| crystal | symmetry | case | functional | remark | result |
|---|---|---|---|---|---|
| ordered In0.5Ga0.5S0.5Se0.5 | C2/m | neutral Ga-site vacancy (VGa), relative to the pure elements, supercell of 24 atoms | r2SCAN+D3(BJ) | - | defect formation energy 3.21 eV |
| Ga6N5As | Cm | neutral Ga-site vacancy (VGa) (site 5 of 6), relative to the pure elements, supercell of 24 atoms | DFT (r2SCAN) | doubtful: a label or description may not fit the structure that was computed | defect formation energy 2.80 eV |
| Ag4CuAl3 | P2/m | - | EAM (force field) | - | volume per atom 16.3 Å³ per atom |
| Sc4ZnPt7 | P1 | close pair | r2SCAN+SOC | doubtful: it includes the strain energy of another functional's geometry | pair association energy (negative favors association) 0.461 eV |